DFT results

| Compound | Symmetry | Method | Formation energy [eV/atom] |
|---|---|---|---|
| CaAg2MgF6 | P21/c | r2SCAN meta-GGA | -2.86 |
| SrAg2GeSeS3 | P1 | r2SCAN meta-GGA | -0.86 |
| GaAlO3 | Pna2_1 | r2SCAN meta-GGA | -2.67 |
| Na2Ti3Cl8 | C2/m | r2SCAN+U | -1.94 |